Computed values

Mo4Ru in R-3m, (01-15) surface | DFT-r2SCAN | electron work function 4.6 eV
tetragonal Zn2GeSe4 in No. 82 | DFT-r2SCAN | rigidity modulus 27 GPa | elastic modulus 67 GPa
rhombohedral NbZrC2 in No. 166 | DFT-r2SCAN | heat of formation -0.8 eV per atom
tetragonal Al2Mo3GeSi3 in No. 107 | r2SCAN+rVV10, for the best-conducting or the mean polarisation (remark: above a zero of ε1 at 0.99 eV that is too damped to count) | Epl of the lowest plasmon mode (best-conducting or average polarization) 20.53 eV
KPt2Se3 in R-3m | r2SCAN's bands fitted to HSE06's (with spin-orbit coupling) | energy gap Eg of the band structure used, at the HSE06+SOC level 1.45 eV
tetragonal Ti2GeH in No. 140 | isotropic Eliashberg theory in r2SCAN | superconducting critical temperature Tc (isotropic Migdal–Eliashberg, r2SCAN, with any spin–orbit coupling correction) 0.0 K
LuAM (Al2Lu4O9), (011) face | r2SCAN+rVV10 | surface energy per unit area 1.7 J/m^2
CaCu2O4 in I41/a | derived from AMSET without the carriers' screening of phonons (r2SCAN's bands fitted to HSE06's, with spin-orbit coupling), and from the phonons' Boltzmann equation (r2SCAN+U+rVV10) | maximum n-type thermoelectric figure of merit at 600 K (κL scaled from 300 K) 0.054
Cu(NH3)2(C2N3)2 in P21/c | r2SCAN+rVV10 | ρ 1.86 g/cc | decomposition energy (negative if stable) 222 meV per atom | cohesive energy 4.56 eV per atom
monoclinic PrSeBr in No. 14 | DFT-HSE06 (remark: 4f levels left out) | calculated minimum direct energy gap 3.03 eV
KCOF3 in P21/c, (100) surface | r2SCAN+rVV10 | surface energy per unit area 0.3 J/m^2
rhombohedral Ca2N in No. 166 | r2SCAN, with independent particles | extinction coefficient k of the film at 365 nm 1.34 | 365 nm refractive index (RI) of the film 2.22
monoclinic WLaBO6 in No. 4 | DFT-HSE06 | calculated minimum direct energy gap 5.79 eV
monoclinic TiSc5N6 in No. 12 | isotropic Eliashberg theory in r2SCAN | superconducting critical temperature Tc from the isotropic Eliashberg equations 0.0 K
rhombohedral HfMgN2 in No. 166 | DD-r2SCANH with spin-orbit coupling | calculated bandgap energy 2.4 eV
tetragonal In3Sc2 in No. 83 | DFT-r2SCAN (remark: the magnetic order is undecided) | magnetization M 0.1 μB per atom